Computed values

V3Ni2 in I4/mmm, (110) surface, 3.5 Å film | r²SCAN | density of states within about 0.2 eV of the Fermi level 1.361 states/eV per atom